| Crystal | System | Theory | Remark | Dopant segregation energy referenced to the mid-film site, negative when segregation is favored [eV per Mg] |
|---|---|---|---|---|
| unsupported (101) thin film of I41/amd anatase TiO₂ with a thickness of 6 metal-atom layers | 2×1 cell, bare, doped with 1 Mg for Ti and 1 O vacancy per 39 Å² cell, dopants in the second cation layer | LDA on r2SCAN+rVV10 geometries | the same calculation in r2SCAN+rVV10 missed its lab check | -0.064 |